DFT results

When rhombohedral Al5Ag2Li (R-3m, no. 166) is calculated with phonons alone in r2SCAN, at 300 K, the r2SCAN electron mean free path at 300 K is 14.5 nm.
When ScPtZn (Cmcm) is calculated with phonons alone in r2SCAN, at 300 K, the r2SCAN electron mean free path at 300 K is 9.8 nm.
We ran phonons alone in r2SCAN, at 300 K on tetragonal RhSrH2 (P4/mmm, no. 123) and found that its r2SCAN electron mean free path at 300 K is 41.7 nm.
When orthorhombic In4IrCa (Pmma, no. 51) is calculated with phonons alone in r2SCAN, at 300 K, the r2SCAN electron mean free path at 300 K is 16.0 nm.
We ran phonons alone in r2SCAN, at 300 K on trigonal NbTaC (P3m1, no. 156) and found that its r2SCAN electron mean free path at 300 K is 14.9 nm.
We ran phonons alone in r2SCAN, at 300 K on Na2Cd2SnAs (P4mm) and found that its r2SCAN electron mean free path at 300 K is 13.1 nm.
When orthorhombic SnBaH (Cmcm, no. 63) is calculated with phonons alone in r2SCAN, at 300 K, the r2SCAN electron mean free path at 300 K is 5.1 nm.
We ran phonons alone in r2SCAN, at 300 K on orthorhombic Al4NiY (Cmcm, no. 63) and found that its r2SCAN electron mean free path at 300 K is 10.2 nm.
When hexagonal PdMgLa (P-62m, no. 189) is calculated with phonons alone in r2SCAN, at 300 K, the r2SCAN electron mean free path at 300 K is 3.6 nm.
We ran phonons alone in r2SCAN, at 300 K on hexagonal Sc3N2S (P6_3/mmc, no. 194) and found that its r2SCAN electron mean free path at 300 K is 12.6 nm.
We ran phonons alone in r2SCAN, at 300 K on tetragonal Al5CoLi (P4/mmm, no. 123) and found that its r2SCAN electron mean free path at 300 K is 16.5 nm.
We ran phonons alone in r2SCAN, at 300 K on tetragonal Co2LaB2N (I4/mmm, no. 139) and found that its r2SCAN electron mean free path at 300 K is 14.6 nm.
When tetragonal Pt2PdMg2Na (P4/mmm, no. 123) is calculated with phonons alone in r2SCAN, at 300 K, the r2SCAN electron mean free path at 300 K is 30.6 nm.
We ran phonons alone in r2SCAN, at 300 K on LaRh2B2C (I4/mmm) and found that its r2SCAN electron mean free path at 300 K is 10.1 nm.
When tetragonal InPd5S (P4/mmm, no. 123) is calculated with phonons alone in r2SCAN, at 300 K, the r2SCAN electron mean free path at 300 K is 6.3 nm.
When NiPtInSb (P3m1) is calculated with phonons alone in r2SCAN, at 300 K, the r2SCAN electron mean free path at 300 K is 11.2 nm.
We ran phonons alone in r2SCAN, at 300 K on Mg4AgAu2Bi (P4/mmm) and found that its r2SCAN electron mean free path at 300 K is 10.0 nm.
We ran phonons alone in r2SCAN, at 300 K on TiGa2 (Cmmm) and found that its r2SCAN electron mean free path at 300 K is 8.9 nm.
When tetragonal Zr2SiAsTe2 (P-4m2, no. 115) is calculated with phonons alone in r2SCAN, at 300 K, the r2SCAN electron mean free path at 300 K is 14.6 nm.
When Nb2BS (P63/mmc) is calculated with phonons alone in r2SCAN, at 300 K, the r2SCAN electron mean free path at 300 K is 7.3 nm.
We ran phonons alone in r2SCAN, at 300 K on tetragonal Ru2BaSb2 (I4/mmm, no. 139) and found that its r2SCAN electron mean free path at 300 K is 8.9 nm.
We ran phonons alone in r2SCAN, at 300 K on tetragonal MoNbGe4 (P4/mmm, no. 123) and found that its r2SCAN electron mean free path at 300 K is 10.4 nm.
We ran phonons alone in r2SCAN, at 300 K on cubic PdRhCa2H6 (Fm-3m, no. 225) and found that its r2SCAN electron mean free path at 300 K is 31.4 nm.
We ran phonons alone in r2SCAN, at 300 K on HfZnAl2 (P3121) and found that its r2SCAN electron mean free path at 300 K is 21.8 nm.